Computed values

Task: estimate the PBEsol ΔSCF on r2SCAN+rVV10 geometries result for a surface In atom (bonded to 4 O, and to Cl of the adsorbate; 1.1 Å below the adsorbate-free surface's top heavy atom) beside intact adsorbed ZnCl2 on InGaZnO4 (amorphous, bare surface) (coverage 0.86 per nm²) (remark: its lab check passed, but had no case like this; one small patch, and a learned potential made the glass).
Answer: core-level In 3d5/2 binding-energy shift (relative to the substrate's own line) 0.18 eV

Task: estimate the PBE0-D3(BJ)//ωB97X-D3(BJ) result for the NH2⁺ + HfCl2(NH2) + 2e⁻ fragmentation channel of gas-phase HfCl2(NH2)2 under electron impact (remark: not checked against measurements).
Answer: thermochemical threshold energy at 0 K 15.59 eV

Q: What does transition-state theory with Eckart tunneling on ωB97M-V//ωB97X-D3(BJ) give for the oxidative addition CuCl(g) + CH3CH2I(g) → Cu(C2H5)ClI(g) (remark: this method missed its lab check on rates; a lower saddle may exist; needs a change of spin, so may be far slower; may be far slower at low pressure; the pair may be trapped as a complex; a path in another spin may be far faster; backside and radical paths weren't searched)?
A: The log10 of the reaction probability per collision (100 °C, triplet path, high-pressure limit) is -32.1, the log10 of the reaction probability per collision (200 °C, triplet path, high-pressure limit) is -26.0, the log10 of the reaction probability per collision (300 °C, triplet path, high-pressure limit) is -22.0 and the log10 of the reaction probability per collision (400 °C, triplet path, high-pressure limit) is -19.2.

Q: What does r2SCAN on HSE06 geometries give for a Fe interstitial in 4H-SiC (4H polytype, charge 0, spin 1, about C3v symmetry, nucleus: Si with 4 C at 1.81 to 1.89 Å, 3.86 Å from the atom with the most spin, mean of 3 alike) (remark: the isotropic part lacks core polarization)?
A: The isotropic ²⁹Si hyperfine coupling a is -12.9 MHz and the axial ²⁹Si hyperfine coupling b (A∥ = a + 2b) is -1.25 MHz.

Q: What does rev-vdW-DF2 give for cyclo[CH2CHCHCHCH2CHCHCH]* + O* → cyclo[CCHCH2CHCHCHCH2CH]* + OH* on Rh(111) (remark: this method missed its lab check)?
A: The activation barrier from the separately adsorbed reactants is 1.54 eV.

Q: What does CCSD(T)//ωB97X-D3(BJ) give for the vapor-phase elimination of atomic F from C2HF5 to give CHF2CF2 (parent molecule: pentafluoroethane) (remark: not checked against measurements)?
A: The bond dissociation energy at 0 K is 5.40 eV.

Q: What does DFT-PBEsol give for LiCu2Ge (Fm-3m) (r2SCAN structure)?
A: The product ρλ of resistivity and mean free path (constant mean free path) is 9.32 ×10⁻¹⁶ Ω m².

Q: What does r2SCAN+rVV10 give for HF adsorbed on the hydroxylated monoclinic HfO2 (001) surface (7.6 bridging OH/nm²) (coverage 0.95 per nm², intact) (remark: at best metastable, as a reacted form is lower in r2SCAN+rVV10)?
A: The net Bader charge on the adsorbate is -0.06 e and the vacuum level shift on adsorption is -0.05 eV.